Calculated properties

| compound | symmetry | system | theory | remark | result |
|---|---|---|---|---|---|
| Zr2TiGeO8 | Cm | at a pressure of 20 GPa | r2SCAN meta-GGA | - | longest distance from O to its first shell of neighbours 2.146 Å; change in volume -10.17 % |
| tantalum pentoxide | Pmm2 | +0.8% axial strain in the [010] direction | DFT (PBE) | - | longest distance from O to its first shell of neighbours 2.158 Å; mean transverse strain -0.144 % |
| CuGaW2O8 | P2 | biaxial ε∥ = -3%, (001) plane | DFT (PBE) | - | longest distance from O to its first shell of neighbours 2.140 Å; strain normal to the (001) plane 2.533 % |
| niobium pentoxide | P2/m | -2% axial strain in the [010] direction | r2SCAN meta-GGA | - | longest distance from O to its first shell of neighbours 2.220 Å; mean transverse strain 0.455 % |
| MgZn2O3 | C2/m | biaxial ε∥ = -0.75%, (001) plane | DFT (PBEsol) | - | longest distance from O to its first shell of neighbours 2.133 Å; strain normal to the (001) plane 0.530 % |
| MgZn6O7 | Cm | biaxial ε∥ = +0.5%, (001) plane | DFT (PBE) | - | longest distance from O to its first shell of neighbours 2.012 Å; strain normal to the (001) plane -0.624 % |
| GeSi3O8 | C2/m | biaxial ε∥ = +0.5%, (100) plane | DFT (PBE) | - | longest distance from O to its first shell of neighbours 1.927 Å; strain normal to the (100) plane -0.461 % |
| InGaO3 | Cm | -0.8% axial strain in the [001] direction | DFT (PBEsol) | - | longest distance from O to its first shell of neighbours 2.192 Å; mean transverse strain 0.406 % |
| VMn3O8 | Pmmm | biaxial ε∥ = +1.5%, (010) plane | DFT (PBE) | doubtful | longest distance from O to its first shell of neighbours 1.972 Å; strain normal to the (010) plane -0.510 % |
| TaNbO5 | Pmn21 | biaxial ε∥ = +1.5%, (001) plane | DFT (PBEsol) | - | longest distance from O to its first shell of neighbours 2.194 Å; strain normal to the (001) plane -1.233 % |
| WMoO6 | P21/m | biaxial ε∥ = -1%, (001) plane | DFT (PBEsol) | - | longest distance from O to its first shell of neighbours 1.897 Å; strain normal to the (001) plane 0.831 % |
| Na2TaNbO6 | Pmm2 | at 6 GPa | r2SCAN meta-GGA | - | longest distance from O to its first shell of neighbours 2.050 Å; change in volume -3.140 % |
| KLaHfTiO6 | Pmm2 | biaxial ε∥ = +2.4%, (100) plane | DFT (PBEsol) | - | longest distance from O to its first shell of neighbours 2.195 Å; strain normal to the (100) plane -1.304 % |
| Pb2TeSeO6 | Pm | - | DFT (PBEsol) | doubtful | longest distance from O to its first shell of neighbours 1.900 Å |
| Sc2PbZrO6 | Pmn21 | - | DFT (PBE) | - | longest distance from O to its first shell of neighbours 2.361 Å |
| hafnium titanate | Pmmn | - | DFT (PBEsol) | - | longest distance from O to its first shell of neighbours 2.007 Å |